First-principles data

monoclinic Sb3AsSe6 (space group P2_1/m, no. 11), (1 0 -1)-oriented surface, Se-terminated, with As, Se and Sb beneath, from the bulk band edges by DFT-HSE06 => electron affinity 4.60 eV
cubic ZrBa6S8 (space group Fm-3m, no. 225), (2 1 0)-oriented surface, S-terminated, with Ba4S2 beneath, from the bulk band edges by r²SCAN+rVV10 => electron affinity 1.98 eV
orthorhombic CdMgTe2 (space group Amm2, no. 38), (0 1 0)-oriented surface, terminated by half a plane of CdTe, with MgTe beneath, from the bulk band edges by DFT-HSE06 => electron affinity 3.12 eV
orthorhombic ZrSrF6 (space group Cmme, no. 67), (1 1 0)-oriented surface, F-terminated, with F and F beneath, from the bulk band edges by DFT-r2SCAN => electron affinity 2.18 eV
tetragonal GaInCu2Se4 (space group I-42m, no. 121), (1 0 2)-oriented surface, Se-terminated, with Cu2InGaSe2 beneath, from the bulk band edges by DFT-HSE06 => electron affinity 4.75 eV
triclinic PtSi3P2 (space group P1, no. 1), (2 0 -3)-oriented surface, terminated by 0.5 Si (out of PtSi2P), with SiP beneath, from the bulk band edges by DFT-HSE06 => electron affinity 4.26 eV
Rb3Cu2Cl7 (space group Ccce), (110) surface, ending in Cl (out of RbCl2) over RbCl (out of RbCl2) and Cl, from the bulk band edges by DFT-HSE06 => electron affinity 5.11 eV
Hf3O3N2 (space group Cm), (010) surface, ending in Hf3O3N2 over Hf3O3N2, from the bulk band edges by DFT-r2SCAN => electron affinity 1.89 eV